{"compound": "monoclinic Na2VF6", "space_group": "No. 12", "method": "r²SCAN+U", "electron DOS mass m_de [m_e]": 18, "effective density of states for electrons at T = 300 K [per cm³]": 1.9e+21, "energy difference from the first conduction band to the next with the same spin [eV]": 0.00, "opposite-spin CB edge relative to the overall CB minimum [eV]": 0.74, "m_h* [m_e]": 13, "hole density-of-states effective mass [m_e]": 7.0}
{"compound": "monoclinic La2FeGaO6", "space_group": "No. 14", "method": "r²SCAN+U", "electron DOS mass m_de [m_e]": 8.8, "effective density of states for electrons at T = 300 K [per cm³]": 6.5e+20, "energy difference from the first conduction band to the next with the same spin [eV]": 0.00, "m_h* [m_e]": 1.2, "hole density-of-states effective mass [m_e]": 2.4, "hole effective density of states (Nv) at 300 K [per cm³]": 9.1e+19}
{"compound": "monoclinic Rb2HPO4·2H2O", "space_group": "No. 14", "method": "r²SCAN", "electron DOS mass m_de [m_e]": 0.49, "effective density of states for electrons at T = 300 K [per cm³]": 8.6e+18, "gap to the next-higher conduction band [eV]": 0.72, "m_h* [m_e]": 46, "hole density-of-states effective mass [m_e]": 22, "hole effective density of states (Nv) at 300 K [per cm³]": 2.5e+21}
{"compound": "tetragonal AgTeOF3", "space_group": "No. 86", "method": "r²SCAN", "electron DOS mass m_de [m_e]": 8.7, "effective density of states for electrons at T = 300 K [per cm³]": 6.4e+20, "gap to the next-higher conduction band [eV]": 0.00, "m_h* [m_e]": 2.1, "hole density-of-states effective mass [m_e]": 4.5, "hole effective density of states (Nv) at 300 K [per cm³]": 2.4e+20}
{"compound": "Cs3HoEr2S6", "space_group": "C2/m", "method": "r²SCAN+rVV10", "electron DOS mass m_de [m_e]": 1.1, "effective density of states for electrons at T = 300 K [per cm³]": 3e+19, "gap to the next-higher conduction band [eV]": 0.61, "m_h* [m_e]": 0.96, "hole density-of-states effective mass [m_e]": 1.9, "hole effective density of states (Nv) at 300 K [per cm³]": 6.4e+19}
{"compound": "Cs3HgCl5", "space_group": "Pnma", "method": "r²SCAN+rVV10", "electron DOS mass m_de [m_e]": 0.80, "effective density of states for electrons at T = 300 K [per cm³]": 1.8e+19, "gap to the next-higher conduction band [eV]": 0.14, "m_h* [m_e]": 14, "hole density-of-states effective mass [m_e]": 8.3, "hole effective density of states (Nv) at 300 K [per cm³]": 6e+20}
{"compound": "cubic TlHg2PaCl6", "space_group": "No. 225", "method": "r²SCAN+rVV10", "electron DOS mass m_de [m_e]": 30, "effective density of states for electrons at T = 300 K [per cm³]": 4e+21, "gap to the next-higher conduction band [eV]": 0.28, "m_h* [m_e]": 3.7, "hole density-of-states effective mass [m_e]": 10, "hole effective density of states (Nv) at 300 K [per cm³]": 8.2e+20}
{"compound": "C21H15NO3", "space_group": "P-1", "method": "r²SCAN+rVV10", "electron DOS mass m_de [m_e]": 12, "effective density of states for electrons at T = 300 K [per cm³]": 1e+21, "gap to the next-higher conduction band [eV]": 0.11, "m_h* [m_e]": 7.2, "hole density-of-states effective mass [m_e]": 5.2, "hole effective density of states (Nv) at 300 K [per cm³]": 3e+20}
{"compound": "tetragonal Li2PaUN4", "space_group": "No. 119", "method": "r²SCAN", "electron DOS mass m_de [m_e]": 5.6, "effective density of states for electrons at T = 300 K [per cm³]": 3.4e+20, "energy difference from the first conduction band to the next with the same spin [eV]": 0.00, "opposite-spin CB edge relative to the overall CB minimum [eV]": 0.37, "m_h* [m_e]": 1.5, "hole density-of-states effective mass [m_e]": 2.3}
{"compound": "rhombohedral Cs3K3CdCl8", "space_group": "No. 166", "method": "r²SCAN+rVV10", "electron DOS mass m_de [m_e]": 0.54, "effective density of states for electrons at T = 300 K [per cm³]": 1e+19, "gap to the next-higher conduction band [eV]": 1.39, "m_h* [m_e]": 29, "hole density-of-states effective mass [m_e]": 20, "hole effective density of states (Nv) at 300 K [per cm³]": 2.2e+21}
{"compound": "monoclinic Mg4SiS6", "space_group": "No. 9", "method": "r²SCAN", "electron DOS mass m_de [m_e]": 0.40, "effective density of states for electrons at T = 300 K [per cm³]": 6.4e+18, "gap to the next-higher conduction band [eV]": 0.68, "m_h* [m_e]": 1.3, "hole density-of-states effective mass [m_e]": 1.5, "hole effective density of states (Nv) at 300 K [per cm³]": 4.6e+19}
{"compound": "C12H12Br3N2Sb", "space_group": "P-1", "method": "r²SCAN+rVV10", "electron DOS mass m_de [m_e]": 2.3, "effective density of states for electrons at T = 300 K [per cm³]": 8.7e+19, "gap to the next-higher conduction band [eV]": 0.05, "m_h* [m_e]": 6.3, "hole density-of-states effective mass [m_e]": 5.4, "hole effective density of states (Nv) at 300 K [per cm³]": 3.1e+20}
{"compound": "C14H14BrNO5", "space_group": "P21", "method": "r²SCAN+rVV10", "electron DOS mass m_de [m_e]": 12, "effective density of states for electrons at T = 300 K [per cm³]": 1e+21, "gap to the next-higher conduction band [eV]": 0.01, "m_h* [m_e]": 3.3, "hole density-of-states effective mass [m_e]": 6.0, "hole effective density of states (Nv) at 300 K [per cm³]": 3.7e+20}
{"compound": "monoclinic Y2NiAlO6", "space_group": "No. 14", "method": "r²SCAN+U", "electron DOS mass m_de [m_e]": 4.6, "effective density of states for electrons at T = 300 K [per cm³]": 2.5e+20, "energy difference from the first conduction band to the next with the same spin [eV]": 0.00, "opposite-spin CB edge relative to the overall CB minimum [eV]": 1.65, "m_h* [m_e]": 3.5, "hole density-of-states effective mass [m_e]": 3.4}
{"compound": "CsTlBeF4", "space_group": "P21/m", "method": "r²SCAN", "electron DOS mass m_de [m_e]": 1.4, "effective density of states for electrons at T = 300 K [per cm³]": 4.4e+19, "gap to the next-higher conduction band [eV]": 0.42, "m_h* [m_e]": 2.7, "hole density-of-states effective mass [m_e]": 7.3, "hole effective density of states (Nv) at 300 K [per cm³]": 5e+20}
{"compound": "triclinic Ag2CuAsO4", "space_group": "No. 1", "method": "r²SCAN", "electron DOS mass m_de [m_e]": 1.4, "effective density of states for electrons at T = 300 K [per cm³]": 4.2e+19, "gap to the next-higher conduction band [eV]": 3.58, "m_h* [m_e]": 3.5, "hole density-of-states effective mass [m_e]": 5.6, "hole effective density of states (Nv) at 300 K [per cm³]": 3.3e+20}
{"compound": "Li3PaSn2Se6", "space_group": "C2/m", "method": "r²SCAN", "electron DOS mass m_de [m_e]": 19, "effective density of states for electrons at T = 300 K [per cm³]": 2.1e+21, "gap to the next-higher conduction band [eV]": 0.08, "m_h* [m_e]": 0.50, "hole density-of-states effective mass [m_e]": 0.75, "hole effective density of states (Nv) at 300 K [per cm³]": 1.6e+19}
{"compound": "rhombohedral ordered CdTe0.25Se0.75", "space_group": "No. 160", "method": "r²SCAN+rVV10", "electron DOS mass m_de [m_e]": 0.091, "effective density of states for electrons at T = 300 K [per cm³]": 6.8e+17, "gap to the next-higher conduction band [eV]": 1.29, "m_h* [m_e]": 0.78, "hole density-of-states effective mass [m_e]": 1.9, "hole effective density of states (Nv) at 300 K [per cm³]": 6.6e+19}
{"compound": "triclinic Fe10O11", "space_group": "No. 2", "method": "r²SCAN+U", "electron DOS mass m_de [m_e]": 21, "effective density of states for electrons at T = 300 K [per cm³]": 2.3e+21, "energy difference from the first conduction band to the next with the same spin [eV]": 0.13, "hole density-of-states effective mass [m_e]": 27, "hole effective density of states (Nv) at 300 K [per cm³]": 3.5e+21, "ΔE to next VB (same spin) [eV]": 0.01}
{"compound": "Fe2GaO2(BO3)", "space_group": "Pbam", "method": "r²SCAN+U", "electron DOS mass m_de [m_e]": 0.27, "effective density of states for electrons at T = 300 K [per cm³]": 3.6e+18, "energy difference from the first conduction band to the next with the same spin [eV]": 0.58, "opposite-spin CB edge relative to the overall CB minimum [eV]": 0.13, "m_h* [m_e]": 4.4, "hole density-of-states effective mass [m_e]": 6.6}
{"compound": "Li2SrThSe4", "space_group": "P2/m", "method": "r²SCAN+rVV10", "electron DOS mass m_de [m_e]": 0.85, "effective density of states for electrons at T = 300 K [per cm³]": 2e+19, "gap to the next-higher conduction band [eV]": 0.91, "m_h* [m_e]": 1.1, "hole density-of-states effective mass [m_e]": 2.4, "hole effective density of states (Nv) at 300 K [per cm³]": 9.3e+19}
{"compound": "monoclinic Rb2PbCeS4", "space_group": "No. 10", "method": "r²SCAN+rVV10", "electron DOS mass m_de [m_e]": 24, "effective density of states for electrons at T = 300 K [per cm³]": 3e+21, "gap to the next-higher conduction band [eV]": 0.00, "m_h* [m_e]": 0.94, "hole density-of-states effective mass [m_e]": 1.2, "hole effective density of states (Nv) at 300 K [per cm³]": 3.3e+19}
{"compound": "triclinic Eu2SiO4(CO3)", "space_group": "No. 2", "method": "r²SCAN", "electron DOS mass m_de [m_e]": 11, "effective density of states for electrons at T = 300 K [per cm³]": 9e+20, "energy difference from the first conduction band to the next with the same spin [eV]": 0.07, "opposite-spin CB edge relative to the overall CB minimum [eV]": 3.92, "m_h* [m_e]": 5.7, "hole density-of-states effective mass [m_e]": 3.5}
{"compound": "orthorhombic Mg14ZnMnO16", "space_group": "No. 47", "method": "r²SCAN+U", "electron DOS mass m_de [m_e]": 0.37, "effective density of states for electrons at T = 300 K [per cm³]": 5.6e+18, "energy difference from the first conduction band to the next with the same spin [eV]": 1.35, "m_h* [m_e]": 4.4, "hole density-of-states effective mass [m_e]": 5.1, "hole effective density of states (Nv) at 300 K [per cm³]": 2.9e+20}